DFT results

Crystal; Symmetry; Case; Method; Remark; Seebeck coefficient at 600 K (doping 1e+18 per cm³) [μV/K]; Seebeck coefficient at 600 K (doping 1e+19 per cm³) [μV/K]; Seebeck coefficient at 600 K (doping 1e+20 per cm³) [μV/K]; Seebeck coefficient at 600 K (doping 1e+21 per cm³) [μV/K]
tantalum triselenide; P21/m; holes; r2SCAN with spin–orbit coupling; The undoped crystal's own electrons and holes change the coefficient by 10 μV/K or more up to 10²⁰ per cm³ at 300 K, up to 10²¹ at 600 K and up to 10²¹ at 900 K, and the second set's often at heavier doping and lower temperature too. Those values hang on the overlap, and on giving electrons and holes the same relaxation time. r2SCAN can close a real gap. HSE06 gives these bands no gap; 24; 25; 34; 47
Ti3O5(SeO3); P1; conduction electrons; HSE06 with spin–orbit coupling; -; -693; -495; -301; -128
strontium dinitrate; Pa-3; conduction electrons; r2SCAN with spin–orbit coupling; The electrons are so heavy that they may hop rather than move in bands, which the calculation assumes; -852; -654; -455; -254
MgPtAu2O4; P2/m; holes; r2SCAN with spin–orbit coupling; The undoped crystal's own electrons and holes change the coefficient by 10 μV/K or more up to 10¹⁹ per cm³ at 300 K, up to 10¹⁹ at 600 K and up to 10²⁰ at 900 K, and the second set's often at heavier doping and lower temperature too. Those values hang on the gap, and on giving electrons and holes the same relaxation time. r2SCAN usually makes a gap too narrow. HSE06 gives these bands a gap of 0.75 eV; 38; 80; 132; 62
Zn2SnO4; Cmmm; holes; HSE06 with spin–orbit coupling; -; 808; 610; 412; 213
hexagonal lanthanum oxysulphide; -; holes; r2SCAN with spin–orbit coupling; -; 714; 516; 322; 148
MgZnO2; P3m1; holes; r2SCAN with spin–orbit coupling; -; 829; 631; 433; 244
ZrOTe; P4/nmm; holes; HSE06 with spin–orbit coupling; -; 557; 364; 205; 94